DFT results

Compound  Space group  Functional  Result
Ta3Nb4In  P4/mmm  DFT (r2SCAN)  indium 5p occupation number per atom 2.4; band center ε_5p − E_F of occupied In states -2.70 eV
Ti8S3  C2/m  DFT (r2SCAN)  titanium 3d occupation number per atom 3.0; band center ε_3d − E_F of occupied Ti states -1.50 eV; sulfur 3p occupation number per atom 4.6; band center ε_3p − E_F of occupied S states -6.03 eV
Ag2MgCl6  P21/c  r2SCAN+rVV10  silver 4d occupation number per atom 9.5; occupied Ag 4d band center relative to the valence band maximum -3.21 eV; chlorine 3p occupation number per atom 5.5; occupied Cl 3p band center relative to the valence band maximum -2.38 eV
Zr3In3Al2  P-62m  DFT (r2SCAN)  zirconium 4d occupation number per atom 3.2; band center ε_4d − E_F of occupied Zr states -2.09 eV; indium 5s occupation number per atom 1.0; band center ε_5s − E_F of occupied In states -6.26 eV; indium 5p occupation number per atom 2.1; band center ε_5p − E_F of occupied In states -3.22 eV
ordered Mg0.5Cd0.5S  P3m1  DFT (r2SCAN)  cadmium 4d occupation number per atom 10; occupied Cd 4d band center relative to the valence band maximum -7.32 eV; sulfur 3p occupation number per atom 5.4; occupied S 3p band center relative to the valence band maximum -1.83 eV
Ti2P  P-62m  DFT (r2SCAN)  titanium 3d occupation number per atom 3.1; band center ε_3d − E_F of occupied Ti states -2.14 eV; phosphorus 3p occupation number per atom 3.9; band center ε_3p − E_F of occupied P states -4.69 eV
CaRhAl  Pnma  DFT (r2SCAN)  rhodium 4d occupation number per atom 8.8; band center ε_4d − E_F of occupied Rh states -2.36 eV; aluminum 3p occupation number per atom 2.2; band center ε_3p − E_F of occupied Al states -2.82 eV
Mg2Zn11  Pm-3  DFT (r2SCAN)  zinc 3d occupation number per atom 10; band center ε_3d − E_F of occupied Zn states -8.03 eV
WIr8  I4/mmm  DFT (r2SCAN)  tungsten 5d occupation number per atom 4.8; band center ε_5d − E_F of occupied W states -3.93 eV; iridium 5d occupation number per atom 7.8; band center ε_5d − E_F of occupied Ir states -3.78 eV
BiBSe3O9  P21/c  DFT (r2SCAN)  selenium 4p occupation number per atom 2.1; occupied Se 4p band center relative to the valence band maximum -5.00 eV; oxygen 2p occupation number per atom 4.8; occupied O 2p band center relative to the valence band maximum -3.06 eV
PtCuAu2  P4/mmm  DFT (r2SCAN)  platinum 5d occupation number per atom 9.2; band center ε_5d − E_F of occupied Pt states -2.53 eV; copper 3d occupation number per atom 9.8; band center ε_3d − E_F of occupied Cu states -2.07 eV; gold 5d occupation number per atom 9.7; band center ε_5d − E_F of occupied Au states -4.39 eV
ordered PdIn0.25Al0.75  R-3m  DFT (r2SCAN)  aluminum 3p occupation number per atom 2.1; band center ε_3p − E_F of occupied Al states -4.27 eV
Na2U2O5F2  I4/mmm  r2SCAN+U  uranium 6d occupation number per atom 1.5; occupied U 6d band center relative to the valence band maximum -3.85 eV; uranium 5f occupation number per atom 2.5; occupied U 5f band center relative to the valence band maximum -1.57 eV; oxygen 2p occupation number per atom 4.6; occupied O 2p band center relative to the valence band maximum -2.73 eV
Yb(OH)2Cl  Pnma  r2SCAN+rVV10  ytterbium 5d occupation number per atom 1.2; occupied Yb 5d band center relative to the valence band maximum -3.11 eV; ytterbium 4f occupation number per atom 13; occupied Yb 4f band center relative to the valence band maximum -1.51 eV; oxygen 2p occupation number per atom 5.0; occupied O 2p band center relative to the valence band maximum -3.05 eV
orthorhombic KSCN  -  DFT (r2SCAN)  sulfur 3p occupation number per atom 4.4; occupied S 3p band center relative to the valence band maximum -1.90 eV
Mg11Pd4Au9  Cmmm  DFT (r2SCAN)  palladium 4d occupation number per atom 9.6; band center ε_4d − E_F of occupied Pd states -2.85 eV; gold 5d occupation number per atom 9.8; band center ε_5d − E_F of occupied Au states -5.00 eV
Ag3TiTe4  P-43m  r2SCAN+rVV10  tellurium 5p occupation number per atom 4.5; band center ε_5p − E_F of occupied Te states -2.15 eV
SrCa7Mn5Ti3O22  P1  r2SCAN+U  manganese 3d occupation number per atom 4.9; occupied Mn 3d band center relative to the valence band maximum -3.82 eV; titanium 3d occupation number per atom 2.0; occupied Ti 3d band center relative to the valence band maximum -3.89 eV; oxygen 2p occupation number per atom 5.1; occupied O 2p band center relative to the valence band maximum -2.94 eV
Y2Rh4GaGe3  P-4m2  DFT (r2SCAN)  gallium 4p occupation number per atom 2.1; band center ε_4p − E_F of occupied Ga states -3.51 eV; germanium 4s occupation number per atom 1.3; band center ε_4s − E_F of occupied Ge states -9.48 eV; germanium 4p occupation number per atom 2.8; band center ε_4p − E_F of occupied Ge states -3.71 eV
K3Y3PuS8  R-3m  r2SCAN+rVV10  potassium 3p occupation number per atom 6.0; occupied K 3p band center relative to the valence band maximum -13.00 eV; yttrium 4d occupation number per atom 1.7; plutonium 6d occupation number per atom 2.4; plutonium 5f occupation number per atom 5.0; occupied Pu 5f band center relative to the valence band maximum -1.16 eV
BaAg2AuIn  Imm2  DFT (r2SCAN)  barium 5p occupation number per atom 6.0; band center ε_5p − E_F of occupied Ba states -13.79 eV; silver 4d occupation number per atom 9.9; band center ε_4d − E_F of occupied Ag states -4.81 eV; gold 5d occupation number per atom 9.7; band center ε_5d − E_F of occupied Au states -4.51 eV
Lu3IrO7  P21/m  DFT (r2SCAN)  lutetium 5d occupation number per atom 1.2; occupied Lu 5d band center relative to the valence band maximum -3.57 eV; lutetium 4f occupation number per atom 14; occupied Lu 4f band center relative to the valence band maximum -2.71 eV; iridium 5d occupation number per atom 6.3; occupied Ir 5d band center relative to the valence band maximum -4.27 eV
ordered Zr0.75Ti0.25Ru  Pmmm  DFT (r2SCAN)  zirconium 4d occupation number per atom 2.9; band center ε_4d − E_F of occupied Zr states -3.03 eV; titanium 3d occupation number per atom 2.7; band center ε_3d − E_F of occupied Ti states -2.56 eV; ruthenium 4d occupation number per atom 7.4; band center ε_4d − E_F of occupied Ru states -2.85 eV
Rb2PbSeS2  P-1  r2SCAN+rVV10  rubidium 4p occupation number per atom 6.0; occupied Rb 4p band center relative to the valence band maximum -9.90 eV; lead 6s occupation number per atom 1.4; occupied Pb 6s band center relative to the valence band maximum -8.32 eV; lead 6p occupation number per atom 1.9; selenium 4p occupation number per atom 4.9